Calculated properties

- Al4CN2S (I-42m): PBEsol elastic tensor component C$_{33}$ 207.3 GPa, elastic tensor component C$_{44}$ 124.4 GPa, Poisson's ratio ν$_H$ in the Hill approximation 0.256, v$_L$ (polycrystal) 9.575 km s⁻¹, transverse acoustic velocity v$_T$ in polycrystalline form 5.483 km s⁻¹, Debye temperature from elastic constants 778.9 K
- In$_3$GaAl$_6$As$_6$Sb$_4$ (C2), uniaxially strained by -1% along [100]: HSE06 volume per atom 27 Å3/atom